DFT results

1. the gas-phase dissociative electron attachment e⁻ + TeMe(SMe) → TeMe⁻ + SMe: B2GP-PLYP-D3(BJ)//ωB97X-D3(BJ) (remark: not checked against measurements) thermodynamic energy threshold E$_{thr}$ at 0 K 0.52 eV
2. cleavage of the RuBr(CO)$_2$–Br bond in gas-phase RuBr$_2$(CO)$_2$: B2GP-PLYP-D3(BJ)//ωB97X-D3(BJ) (remark: not checked against measurements) dissociation energy at 0 K 2.50 eV
3. anti-aligned SnS$_2$ bilayer with a lateral offset midway between those of AbC AcB and AbC BaC stacking, sites labeled bottom to top, uppercase for anions, carriers induced equally by top and bottom gates, Fermi-Dirac occupations at 300 K, frozen geometry: rev-vdW-DF2 with spin-orbit coupling (remark: not checked against measurements) electronic free energy relative to AbC AcB stacking with 3×10¹³ holes per cm² 19.20 meV per unit cell, electronic free energy relative to AbC AcB stacking with 1×10¹³ holes per cm² 19.31 meV per unit cell, electronic free energy relative to AbC AcB stacking with 0.3×10¹³ holes per cm² 19.27 meV per unit cell, electronic free energy relative to AbC AcB stacking with no carriers 19.25 meV per unit cell, electronic free energy relative to AbC AcB stacking with 0.3×10¹³ electrons per cm² 18.96 meV per unit cell, electronic free energy relative to AbC AcB stacking with 1×10¹³ electrons per cm² 18.37 meV per unit cell
4. tetragonal BaTiO$_3$ with an oxygen vacancy at a 180° domain wall on the (100) plane, a and b constrained to SrTiO$_3$ substrate values, total defect charge q = +2, defect at x, y, z = (0.5, 0, 0.5) in the non-polar parent phase cell, one per 65 Å² of wall area: r²SCAN on r²SCAN+rVV10 geometries (remark: not checked against measurements; uncorrected for its images' field, which can attract the wall) defect–domain-wall binding energy (positive = attractive) 0.002 eV, magnitude of ΔE between the domains on either side of the wall 0.000 eV